According to r2SCAN, trigonal Mo₃CH₃ (P3m1, No. 156) has a G-modulus of 170 GPa and an elastic modulus (E) of 423 GPa.
At the r2SCAN level, V2Mo2O11 (P21/m) shows a G-modulus of 37 GPa and an elastic modulus (E) of 88 GPa.
At the r2SCAN level, rhombohedral CdSr₃NaAsS₃ (R3m, No. 160) shows a G-modulus of 31 GPa and an elastic modulus (E) of 77 GPa.
According to r2SCAN+D4, TaSe2Br2 (C2/m) has a G-modulus of 15 GPa and an elastic modulus (E) of 37 GPa.
According to r2SCAN, hexagonal Sc₄As₃Se (P-6m2, No. 187) has a G-modulus of 60 GPa and an elastic modulus (E) of 148 GPa.
According to r2SCAN, cubic IrAgO₃ (Pn-3, No. 201) has a G-modulus of 22 GPa and an elastic modulus (E) of 61 GPa.
At the r2SCAN level, hexagonal MoO₃ (P6₃/m, No. 176) shows a G-modulus of 27 GPa and an elastic modulus (E) of 67 GPa.
At the r2SCAN+rVV10 level, triclinic Na₈Li₂H(CH₃)(CN₂)₄ (P-1, No. 2) shows a G-modulus of 20 GPa and an elastic modulus (E) of 51 GPa.
According to r2SCAN+rVV10, triclinic Mo₆AcLiSe₆S₂ (P1, No. 1) has a G-modulus of 44 GPa and an elastic modulus (E) of 111 GPa.
At the r2SCAN+rVV10 level, Zn2Al3Sb3Te2 (C2) shows a G-modulus of 28 GPa and an elastic modulus (E) of 72 GPa.
According to r2SCAN, orthorhombic Sc₇SrAs₄S₄ (Pmmm, No. 47) has a G-modulus of 59 GPa and an elastic modulus (E) of 144 GPa.
According to r2SCAN+rVV10, orthorhombic TiS₂ (Pnma, No. 62) has a G-modulus of 35 GPa and an elastic modulus (E) of 83 GPa.